Simulation summary

According to r2SCAN ΔSCF on r2SCAN+rVV10 geometries, an F atom (in F6W; bonded to W, and to Al of the surface; one of 2 alike) of reacted WF6 (turned into F6OW (with O from the slab, on Al)) on AlN (101̄0) face with all top aluminum sites singly occupied by OH and all top nitrogen sites singly occupied by hydrogen (adsorbate coverage of 1.08 per nm²) (remark: not checked against measurements; the surface is metastable, as it has a lower form; other products may be lower) has a core-level F 1s binding-energy shift (relative to F bonded to W in gaseous WF6) of -2.85 eV, an initial-state part of the F 1s shift (relative to F bonded to W in gaseous WF6) of -1.78 eV and a final-state (screening) part of the F 1s shift (relative to F bonded to W in gaseous WF6) of -1.07 eV.
At the HSE06 on r2SCAN geometries level, an O vacancy (charge +1) in amorphous Ga-Zn-O with Ga:Zn = 1:2 (remark: not checked against measurements; a learned potential made the glass; such forms are almost never the stable ones; some sites may ionize in a larger cell; some sites aren't minima in HSE06) shows a standard deviation of the whole ESR pattern from In, Ga and H hyperfine splittings (mean over 29 sites) of 53.6 mT, a standard deviation of the whole ESR pattern from In, Ga and H hyperfine splittings (lowest of 29 sites) of 1.0 mT, a standard deviation of the whole ESR pattern from In, Ga and H hyperfine splittings (highest of 29 sites) of 151.0 mT and a scatter (1σ) of the standard deviation of the whole ESR pattern from In, Ga and H hyperfine splittings (over 29 sites) of 37.8 mT.
At the HSE06 level, the Zrᵢ defect in monoclinic ZrO₂ [P2₁/c] (spin-polarized, total moment 0 μB at charge state 0 and 1 μB at charge state -1, not the lowest-energy structure but a metastable one at charge state 0) shows a transition level above valence band (0/-1) of 4.86 eV and a transition level below conduction band (0/-1) of 0.43 eV.
According to RPBE//rev-vdW-DF2, the reaction Rh(acac)(cod)* + O* → Rh(cyclo[CH2CH2CHCHCH2CHCHCH])(acac)* + OH* on Rh(211) (acac: acetylacetonate, cod: 1,5-cyclooctadiene) (remark: this method puts whole depositions too far uphill; an adsorbate's ring lies on the surface, and has nearly left its metal) has a reaction energy (each species adsorbed separately) of -0.98 eV.
At the r²SCAN level, a nearest-neighbor Vac_Cd–Hᵢ pair in cubic CdTe (charge +1, atom: Te with 1 H at 1.67 Å and 3 Cd at 2.90 to 2.92 Å, 1.7 Å from the defect) shows a Bader charge of Te (ground state) of -0.12 e and a change in the Bader charge of Te (from the perfect crystal) of 0.48 e.
At the rev-vdW-DF2 level, the reaction H2O* → OH* + H* on Mo(110) precovered with 1.8 CH2CHCHCH2 per nm² (1.12 nm² cell) (remark: this method missed its lab check on clean surfaces' barriers; the layer has a lower arrangement that the search missed) shows an activation barrier from the adsorbed reactant of 0.33 eV, a reverse activation barrier from the separately adsorbed products of 1.87 eV and an energy of the transition state less that on the clean surface, both relative to the gas of 0.04 eV.
At the HSE06 ΔSCF on r2SCAN+rVV10 geometries level, a C atom (bonded to 2 H and C, and to N of the surface) of intact adsorbed C2H4 on bare GaN (101̄0) substrate (adsorbate coverage of 1.01 per nm²) (remark: its lab check passed, but had no case like this) shows a core-level C 1s binding energy (from the vacuum level of the adsorbate-free surface, calibrated to one measured line) of 290.24 eV.
At the r²SCAN level, the Oᵢ defect in NiSi [Pnma] (non-ground-state low-energy site, O with CN 3 (Si), host Ni off-site, d = 1.17 Å from nearest ideal Ni site) (remark: rough, from a coarse k-mesh) shows a relaxation volume of 10.9 Å³.
At the DD-r2SCAN level, a nearest-neighbor Mg_Hf–Ta_Hf pair in ZrHfO₄ [Pc] (ordered alloy, ground-state structure in each charge state) (remark: the supercell may bias an open shell's anisotropy; not checked against measurements) shows a lowest principal value of the elastic dipole (positive if it expands the crystal) (charge 0) of -5.8 eV, a middle principal value of the elastic dipole (positive if it expands the crystal) (charge 0) of -3.5 eV and a highest principal value of the elastic dipole (positive if it expands the crystal) (charge 0) of -1.0 eV.
According to HSE06, Ir on Ge's site in Ge4Se3S [P-1] (an ordered alloy, on the 2i site with 1 S + 2 Se neighbours at a mean 2.53 Å) (remark: a charge may not be stable) has a lowest stable charge of -3 e.
At the rev-vdW-DF2//r2SCAN+rVV10 level, the reaction NMe2* + H* → HNMe2 (ligand's removal by adsorbed hydrogen; following HNMe2 → NMe2* + H*) on adsorbate-free Cu(111) (surface cell area 0.88 nm²) (remark: not checked against measurements) shows a reaction energy (to the separated products) of 0.08 eV, a reaction energy (to the adsorbed products, before desorption) of -0.77 eV and a desorption energy of the gaseous product of 0.85 eV.
According to RPBE//rev-vdW-DF2, the reaction Co(Me-amd)2(g) + 2 SiH4(g) → CoSi2(s) + C2H4(g) + C2H2(g) + 4 HCN(g) + 8 H2(g) (Me-amd: N,N'-dimethylacetamidinate) (remark: this method missed its lab check, putting depositions too far uphill) has an electronic reaction energy of 6.26 eV, a reaction free energy with each gas at 1 bar (200 °C) of -2.05 eV, a reaction free energy with each gas at 1 bar (300 °C) of -3.48 eV and a reaction free energy with each gas at 1 bar (400 °C) of -4.93 eV.